Computed values

## orthorhombic Co5Ge3 in Cmmm, -1.2% biaxial strain in the (010) plane
PET-OMat-S (machine-learned potential) results
strain energy per atom: 3.625 meV atom⁻¹
average in-plane stress (tensile positive): -4.231 GPa

## orthorhombic Nb2WCo4Ag in Pmmm, -1.5% uniaxial strain along [100]
PET-OMat-S (machine-learned potential) results
strain energy per atom: 1.128 meV atom⁻¹
σ_uniaxial (tensile > 0): -1.714 GPa

## tetragonal In5CN4 in I4/m, +1.5% biaxial strain in the (110) plane
GFN1-xTB (tight binding) results
strain energy per atom: 4.917 meV atom⁻¹
average in-plane stress (tensile positive): 3.486 GPa

## tetragonal Pb4CdTe5 in I4/mmm, +2% biaxial strain in the (001) plane
DFT (PBEsol) results
strain energy per atom: 8.866 meV atom⁻¹
average in-plane stress (tensile positive): 2.120 GPa

## tetragonal MgSc2GeN4 in I-42m, -1.5% uniaxial strain along [100], other dimensions held
MACE-MPA-0 (machine-learned potential) results
strain energy per atom: 1.702 meV atom⁻¹
σ_uniaxial (tensile > 0): -2.697 GPa

## tetragonal K2NiH4 in I4/mmm, +0.75% shear strain between [001] and [100]
PET-MAD-S 1.6 (machine-learned potential) results
strain energy per atom: 0.009 meV atom⁻¹
shear stress: 0.046 GPa

## rhombohedral B5P2Bi2Sb in R3m, -1.2% biaxial strain in the (11-20) plane
PET-OMat-S (machine-learned potential) results
strain energy per atom: 3.736 meV atom⁻¹
average in-plane stress (tensile positive): -3.038 GPa

## trigonal SiGe3 in P3m1, +3% biaxial strain in the (0001) plane, other dimensions held
Tersoff (force field) results
strain energy per atom: 23.83 meV atom⁻¹
average in-plane stress (tensile positive): 5.429 GPa

## orthorhombic Ti2FeIr2PdZnGa in I212121, -2.4% uniaxial strain along [100]
SevenNet-l3i5 (machine-learned potential) results
remark: doubtful: it relaxed to a cell whose proportions differ from the given one's by over 8%
strain energy per atom: 1.362 meV atom⁻¹
σ_uniaxial (tensile > 0): -1.470 GPa

## C6H2B2Cl2Se4 in P-1, -1% biaxial strain in the (001) plane
PET-OMAD-S+D3(BJ) (machine-learned potential) results
strain energy per atom: 0.269 meV atom⁻¹
average in-plane stress (tensile positive): -0.208 GPa

## tetragonal YPd5Se in P4/mmm, +1.5% uniaxial strain along [001]
PET-OMAD-S (machine-learned potential) results
strain energy per atom: 1.518 meV atom⁻¹
σ_uniaxial (tensile > 0): 1.950 GPa

## CH3Cl3Sn in Pnma, +3.6% shear strain between [001] and [010]
r2SCAN+D3(BJ) results
strain energy per atom: 0.346 meV atom⁻¹
shear stress: 0.155 GPa

## orthorhombic Fe4Si3Ge3 in C222, -1.5% uniaxial strain along [001]
CHGNet 0.3.0+D3(BJ) (machine-learned potential) results
strain energy per atom: 1.075 meV atom⁻¹
σ_uniaxial (tensile > 0): -1.849 GPa

## fcc Ar, +1.6% biaxial strain in the (111) plane, other dimensions held
r2SCAN+D3(BJ) results
strain energy per atom: 0.434 meV atom⁻¹
average in-plane stress (tensile positive): 0.110 GPa

## PbSnO3 in C2/m, +1.5% biaxial strain in the (001) plane
r2SCAN+rVV10 results
strain energy per atom: 3.920 meV atom⁻¹
average in-plane stress (tensile positive): 2.914 GPa

## orthorhombic TiZr2C2 in Immm, +1% biaxial strain in the (001) plane
PET-OMat-S (machine-learned potential) results
strain energy per atom: 3.351 meV atom⁻¹
average in-plane stress (tensile positive): 3.617 GPa

## W2O5 in C2/c, -3% biaxial strain in the (001) plane, other dimensions held
PET-MAD-S 1.6 (machine-learned potential) results
strain energy per atom: 29.80 meV atom⁻¹
average in-plane stress (tensile positive): -13.56 GPa

## orthorhombic Fr9Bi2Sb in Immm, -2.25% biaxial strain in the (010) plane
r2SCAN meta-GGA results
strain energy per atom: 1.014 meV atom⁻¹
average in-plane stress (tensile positive): -0.131 GPa

## orthorhombic La4NiPdN4 in Cmmm, +1.2% biaxial strain in the (001) plane
r2SCAN meta-GGA results
strain energy per atom: 3.506 meV atom⁻¹
average in-plane stress (tensile positive): 2.769 GPa

## tetragonal FeCu12In3 in P4/mmm, +1.5% uniaxial strain along [100]
SevenNet-l3i5 (machine-learned potential) results
strain energy per atom: 0.542 meV atom⁻¹
σ_uniaxial (tensile > 0): 0.856 GPa

## Gd2S3-type Y2O3, -1% uniaxial strain along [010]
DFT (PBEsol) results
strain energy per atom: 1.259 meV atom⁻¹
σ_uniaxial (tensile > 0): -3.070 GPa

## trigonal Ga3B3As4Sb2 in P3m1, -3.6% biaxial strain in the (0001) plane
GAM results
strain energy per atom: 25.43 meV atom⁻¹
average in-plane stress (tensile positive): -5.768 GPa

## Ba2AuN in Cmcm, +2% biaxial strain in the (001) plane
vdW-DF3-opt2 results
strain energy per atom: 4.808 meV atom⁻¹
average in-plane stress (tensile positive): 1.437 GPa

## tetragonal W5Ta in P4/mmm, +2% biaxial strain in the (001) plane, other dimensions held
PET-OMAD-S (machine-learned potential) results
strain energy per atom: 23.39 meV atom⁻¹
average in-plane stress (tensile positive): 11.26 GPa